DFT results

monoclinic Ca₄GeSeS₄ in C2/m by HSE06 -> theoretical band gap Eg 0.92 eV
tetragonal Rb₁₇BaMg₉OF₃₅ in I4mm by r2SCAN+rVV10 -> ΔEf -3.41 eV per atom
orthorhombic NaLaTa₂O₇ in Ima2 by r²SCAN -> ΔEf -3.20 eV per atom
trigonal Ce₈BiTh₃O₂₄ in P3̄m1 by r²SCAN -> K0 187 GPa
Cu16Cd8Sn7MoTe24Se8 in Cm by r2SCAN+rVV10 -> volume per atom 28.1 A^3/atom
rhombohedral SmMoN₃ in R3c by HSE06 -> volume per atom 12.4 A^3/atom
cubic ScNi₄In in F4̄3m, (110) surface plane, nonmagnetic calculation by r²SCAN -> surface energy σ 1.92 J m⁻²
Be2Ge2AsP3 in Pc by r²SCAN -> K0 87 GPa
rhombohedral Y₃As₅O₁₂ in R3 by DD-r2SCANH with spin-orbit coupling -> bandgap difference (lowest direct − fundamental, DD-r2SCANH) 0.05 eV
hexagonal BaO in P6₃/mmc, Cs substitutional on Ba by the study of a defect (r2SCAN, against HSE06's band edges, with one trapped carrier's self-interaction removed) -> defect formation energy E_f (EF at midgap, most favorable chemical potentials) -0.04 eV
orthorhombic CuMgVO₄ in Cmcm, (010) surface plane, on: cation by r2SCAN+U -> adsorption energy E_ads of CO on a surface metal or metalloid cation -0.83 eV, adsorption energy E_ads of H₂O on a surface metal or metalloid cation -1.05 eV, adsorption energy difference (CO minus H₂O) at a metal or metalloid cation site 0.22 eV
orthorhombic perovskite KHgF₃ by r²SCAN -> ΔEf -2.17 eV per atom
triclinic Y₁₁GaW₁₂O₄₈ in P1 by r2SCAN+U -> K0 143 GPa
ThRu2Ga2 in Fddd, (010) surface by r²SCAN -> work function 4.16 eV
rhombohedral Fe₃GaB in R3̄m by r²SCAN -> net spin moment 0.00 μB per atom
cubic Ti₃VC₃N in I4₁32 by r²SCAN -> ΔEf -1.14 eV per atom
tetragonal Mo₃Pd₂ in I4/mmm by r²SCAN -> volume per atom 15.3 A^3/atom
cubic LiRhCdSn in F4̄3m, (110) surface plane by r²SCAN (remark: on (110), next to Rh) -> r2SCAN activation energy for dissociation of adsorbed H₂ 0.01 eV, ETS for H₂ dissociation in r2SCAN -0.27 eV, r2SCAN dissociative adsorption energy of H₂ (adjacent fragments) -0.50 eV
trigonal Tl₄WTeO₁₂ in P321 by r2SCAN+rVV10 -> ΔEf -1.25 eV per atom
orthorhombic CsGdZnSe₃ in Cmcm by r2SCAN+rVV10 -> net spin moment 0.00 μB per atom
monoclinic Li₂₉Zn₂O(CN₂)₁₅(NH₂) in Cm by r²SCAN -> decomposition energy (negative if stable) 32 meV per atom
monoclinic Ba₆PdTi₂₃O₅₄ in Pm by HSE06 -> theoretical band gap Eg 3.23 eV
trigonal Mn(SeO₃)(SeO₄) in P3̄ by r2SCAN+U+rVV10 -> modulus of rigidity 31 GPa, Young's modulus of elasticity 72 GPa
cubic CsUO₃ in Pm3̄m by r²SCAN -> modulus of rigidity 77 GPa, Young's modulus of elasticity 195 GPa